compound  space group  system  method  remark  highest zone-center phonon frequency [cm-1]
KNaSe6At2  R3  -  hybrid DFT (HSE06)  without LO-TO splitting  281
Y3AsTe2  P-3m1  +1.5% biaxial strain in the (0001) plane  DFT (r2SCAN)  without LO-TO splitting  200
NaCaP  #216  -  DFT-PBEsol  without LO-TO splitting  234
HfTeH$_2$  #166  lattice parameters set to HfSeH$_2$ values  rVV10  without LO-TO splitting  1355
In$_2$BNP$_2$  #8  -2.25% strain along [001], no Poisson relaxation  hybrid DFT (HSE06)  without LO-TO splitting  964
Pb$_2$GeTe$_2$F$_2$  #115  lattice parameters set to Ba$_2$GeTe$_2$F$_2$ values  DFT-PBEsol  without LO-TO splitting  197
ordered Pb$_2$CdS$_{1.5}$Se$_{1.5}$  #12  uniaxially strained by +2.25% along [010]  DFT-PBEsol  without LO-TO splitting  205
Ta$_2$Nb  #129  -  PET-OMat-S (machine-learned potential)  without LO-TO splitting  188
Y$_2$TeH$_4$  #166  -  hybrid DFT (HSE06)  without LO-TO splitting  1152
CaTiNbIr2  I-4m2  -  DFT-PBEsol  without LO-TO splitting  281
LaAu$_4$In$_2$  #139  -  PET-MAD-S 1.6 (machine-learned potential)  without LO-TO splitting  201
BaMgAu2Sn  I-4m2  -  DFT-PBEsol  without LO-TO splitting  208